PBE predicts that CoNiGeSi [P21] (under biaxial strain of -1.5% in the (100) plane, other dimensions fixed) has a density of states at the Fermi level of 0.468 states/eV per atom, an energy relative to the unstrained cell of 6.828 meV/atom and a mean in-plane stress, positive in tension of -6.133 GPa.
PBEsol predicts that CoFeN2 [P-4m2] (+0.8% biaxial strain parallel to (001)) has a volume of 9.2 Å³ per atom.
CHGNet 0.3.0 (machine-learned potential) gives HfZr3O8 [C2/m] (-3% axial strain in the [010] direction) an energy relative to the unstrained cell of 10.37 meV/atom and a uniaxial stress, positive in tension of -8.413 GPa.
rev-vdW-DF2 predicts that ScGe2SbTe5 [P3m1] (+2% biaxial strain in the (0001) plane, other dimensions held) has a mean distance to the nearest neighbour of 2.960 Å, a shortest distance from Sb to its first shell of neighbours of 2.998 Å and a longest distance from Sb to its first shell of neighbours of 3.292 Å.